Simulation summary

BaCO3 [Ama2], Na substituting for Ba, 1 in 6; PBEsol; mean distance between the dopant and its 6 nearest neighbours 2.641 angstrom; per-atom volume change ΔV/V0 -2.365 %
2H-barium nickelate, Be_Ni center, 1 of 6 replaced; r2SCAN (remark: doubtful: the result may have an error that comes from the set-up or the analysis); mean distance between the dopant and its 6 nearest neighbours 1.867 angstrom